DFT results

orthorhombic HgS3SeZn3 in Amm2 by PBEsol → lowest optical phonon at the zone centre (negative if imaginary) 32.52 cm⁻¹
V4C2SnPb in P-6m2 by MACE-MPA-0 (machine-learned potential) → lowest optical phonon at the zone centre (negative if imaginary) 45.04 cm⁻¹
hexagonal Be2Hf in P6/mmm, +1.5% [11-20] uniaxial strain by r2SCAN → lowest optical phonon at the zone centre (negative if imaginary) 372.9 cm⁻¹
Pb7S2SeTe4 in R3m by SevenNet-l3i5 (machine-learned potential) → lowest optical phonon at the zone centre (negative if imaginary) 14.78 cm⁻¹
tetragonal Fe2Si2U in I4/mmm, (001)-plane biaxial strain: +0.75% by PBEsol → lowest optical phonon at the zone centre (negative if imaginary) 96.59 cm⁻¹
triclinic C16H10ZnN4O2 in P-1, 1 GPa by PET-OMAD-S+D3(BJ) (machine-learned potential) → lowest optical phonon at the zone centre (negative if imaginary) -79.33 cm⁻¹
TiTcNiAl in F-43m by PET-OMat-S (machine-learned potential) → lowest optical phonon at the zone centre (negative if imaginary) 215.6 cm⁻¹
triclinic BiP4Sb3Se4 in P1 by MACE-MPA-0+D3(BJ) (machine-learned potential) → lowest optical phonon at the zone centre (negative if imaginary) 29.45 cm⁻¹
Ba3Tl2P4 in C2/c by SevenNet-0 (machine-learned potential) → lowest optical phonon at the zone centre (negative if imaginary) 28.50 cm⁻¹
beta-O2Sb in C2/c by PBEsol → lowest optical phonon at the zone centre (negative if imaginary) 84.94 cm⁻¹, mean electronic relative permittivity 5.429, long-wavelength refractive index (mean over directions) 2.330; vs experiment: O2Sb (cervantite, Pna21): refractive index = 2 (at 589 nm)
monoclinic Cu4ScSr2YZn4 in C2/m by PBEsol → lowest optical phonon at the zone centre (negative if imaginary) 58.94 cm⁻¹
Nb10Sn7 in P-31m by HSE06 → lowest optical phonon at the zone centre (negative if imaginary) 43.49 cm⁻¹
orthorhombic Ge2PbSn3Sr3Zn6 in Fmm2 by PET-OMat-S (machine-learned potential) → lowest optical phonon at the zone centre (negative if imaginary) -40.87 cm⁻¹
tetragonal GeNi4Si3 in P4mm by GFN1-xTB (tight binding) → lowest optical phonon at the zone centre (negative if imaginary) 22.46 cm⁻¹
GaVO4 in Pnc2 by PET-OMat-S (machine-learned potential) → lowest optical phonon at the zone centre (negative if imaginary) 131.2 cm⁻¹
tetragonal BaPbS6Ta2 in P4/mmm by PBEsol → lowest optical phonon at the zone centre (negative if imaginary) -74.13 cm⁻¹
cubic Ag3PS4 in P-43m by vdW-DF-cx → lowest optical phonon at the zone centre (negative if imaginary) -28.75 cm⁻¹
rhombohedral Sb2Sn2Sr in R-3m by MACE-MPA-0 (machine-learned potential) → lowest optical phonon at the zone centre (negative if imaginary) 46.80 cm⁻¹
tetragonal CaGe4LaRh4 in P4/mmm by MACE-MPA-0 (machine-learned potential) → lowest optical phonon at the zone centre (negative if imaginary) 55.57 cm⁻¹
tetragonal BeHgPbSe4 in I-4 by PET-OMAD-S (machine-learned potential) → lowest optical phonon at the zone centre (negative if imaginary) 44.76 cm⁻¹
orthorhombic CrOPSi in Pmc21 by PET-OMat-S (machine-learned potential) (remark: not the ground state) → lowest optical phonon at the zone centre (negative if imaginary) -64.97 cm⁻¹
CaCd2O3 in Cmmm by PBEsol → lowest optical phonon at the zone centre (negative if imaginary) -214.5 cm⁻¹
tetragonal GeP2Sn in I-42d by PET-MAD-S 1.6 (machine-learned potential) → lowest optical phonon at the zone centre (negative if imaginary) 42.74 cm⁻¹
rhombohedral AlBiHRb in R3m by PET-OMAD-S (machine-learned potential) → lowest optical phonon at the zone centre (negative if imaginary) 59.31 cm⁻¹
SrPbO3 in I4/mcm by PBEsol → lowest optical phonon at the zone centre (negative if imaginary) -125.9 cm⁻¹
tetragonal InLiNiZr in P4/nmm by MACE-MPA-0 (machine-learned potential) → lowest optical phonon at the zone centre (negative if imaginary) 53.18 cm⁻¹
orthorhombic F5N2P in Immm by PET-MAD-S 1.6+D3(BJ) (machine-learned potential) → lowest optical phonon at the zone centre (negative if imaginary) -382.2 cm⁻¹
SrAgTeBr in P4/nmm by PBEsol+D3(BJ) → lowest optical phonon at the zone centre (negative if imaginary) 25.49 cm⁻¹
orthorhombic Ba3MoN3 in Cmcm by PET-OMat-S (machine-learned potential) → lowest optical phonon at the zone centre (negative if imaginary) 22.45 cm⁻¹
HfFeH in Pmma by SevenNet-l3i5 (machine-learned potential) → lowest optical phonon at the zone centre (negative if imaginary) 91.53 cm⁻¹
tetragonal AsCaIn2 in P4/mmm by HSE06 → lowest optical phonon at the zone centre (negative if imaginary) -88.03 cm⁻¹
monoclinic Ba2BiO2PTe3 in Cm by MACE-MPA-0 (machine-learned potential) → lowest optical phonon at the zone centre (negative if imaginary) 19.32 cm⁻¹